Computed values

formula	space group	system	functional	remark	substitution energy [eV]
Mg2RuIn	P6_3/mmc	tin substitutional on indium (Sn_In), 1 in 8	MS-B86bl	doubtful: it includes the strain energy of another functional's geometry	-0.48
hexagonal Ni3Sn	-	iron substitutional on tin (Fe_Sn), 1 in 6	HSE06 hybrid DFT	doubtful: the cells may be in different spin or electronic states, so their differences needn't come from the stated change	-0.80